DFT results

Formula & Space group & Case & Functional & Remark & Result \\
\hline
tetragonal ordered Cd$_{0.2}$Zn$_{0.8}$Se & I$\bar{4}$m2 & +0.75% shear deformation between [110] and [001] & DFT (PBEsol) & - & hole mass (harmonic mean over directions) 0.208 m_e \\
cubic Ba2 Bi1 O6 Ta1 & Fm$\bar{3}$m & fixed Pb$_{2}$BiTaO$_{6}$ cell & DFT (PBE) & - & hole mass (harmonic mean over directions) 0.346 m_e \\
monoclinic ZrBr$_{4}$ (zirconium tetrabromide) & P2/c & under biaxial strain of +1.5% in the (001) plane & r²SCAN+D3(BJ) & doubtful & hole mass (harmonic mean over directions) 1.649 m_e \\
cubic ordered AlSb$_{0.75}$As$_{0.25}$ & P$\bar{4}$3m & - & WC & - & hole mass (harmonic mean over directions) 0.157 m_e \\
trigonal Cl1 Pb2 Sb1 & P3m1 & - & r2SCAN meta-GGA & - & hole mass (harmonic mean over directions) 0.988 m_e \\
monoclinic Ge1 Hf1 O8 Pb1 Si1 & P2 & - & mBJ & doubtful & hole mass (harmonic mean over directions) 1.728 m_e \\
orthorhombic B1 In1 N2 & Pmmn & - & rev-vdW-DF2 & - & hole mass (harmonic mean over directions) 0.301 m_e \\
MgSn5O6 & P4mm & +1.6% biaxial strain in the (001) plane, other dimensions held & r²SCAN+D3(BJ) & - & hole mass (harmonic mean over directions) 1.428 m_e; energy relative to the unstrained cell 4.867 meV/atom; mean in-plane stress, positive in tension 3.028 GPa \\
orthorhombic In2 Se4 Sr1 & Cccm & - & r2SCAN meta-GGA & - & hole mass (harmonic mean over directions) 0.707 m_e \\
monoclinic S2 Se1 Sn4 Te1 & Pm & - & mBJ & - & hole mass (harmonic mean over directions) 0.402 m_e \\
monoclinic O5 Sb1 Ta1 & P2/m & - & DFT (PBEsol) & - & hole mass (harmonic mean over directions) 1.528 m_e; shear modulus (Hill average) 69.26 GPa; Young's modulus (Hill average) 179.7 GPa; Poisson's ratio (Hill average) 0.297; longitudinal speed of sound in a polycrystal 6.014 km/s \\
monoclinic Bi1 Na1 O2 & C2/c & [001] axis strained uniaxially by -1.5% & PBE+D4 & - & hole mass (harmonic mean over directions) 0.462 m_e; energy relative to the unstrained cell 1.358 meV/atom; uniaxial stress, positive in tension -1.841 GPa \\
hexagonal Al1 Ga1 In2 S6 & P$\bar{6}$m2 & pressurized to 1 GPa & DFT (PBEsol) & - & hole mass (harmonic mean over directions) 0.791 m_e \\
tetragonal AgAlTe$_{2}$ (silver aluminum telluride) & I$\bar{4}$2d & ε$_{biax}$ = +2.25% in the (001) plane, all other strains zero & PBE+D3(BJ) & - & hole mass (harmonic mean over directions) 0.274 m_e; energy relative to the unstrained cell 9.881 meV/atom; mean in-plane stress, positive in tension 2.180 GPa \\
orthorhombic Al$_{2}$O$_{3}$ (aluminum oxide) & Pna2$_{1}$ & - & DFT (PBE) & doubtful & hole mass (harmonic mean over directions) 5.545 m_e \\
trigonal ZrOS (zirconium oxysulfide) & P3m1 & - & vdW-DF & - & hole mass (harmonic mean over directions) 0.527 m_e; shear modulus (Hill average) 26.98 GPa; Young's modulus (Hill average) 68.14 GPa; elastic constant C11 215.6 GPa; elastic constant C12 59.96 GPa \\